Calculated properties

[r2SCAN+U] CoCu3O6 [R-3, no. 148]: calculated E_gap = 0.9 eV
[r2SCAN meta-GGA] Sn4AuCs5 [P4/n, no. 85]: calculated E_gap = 0.8 eV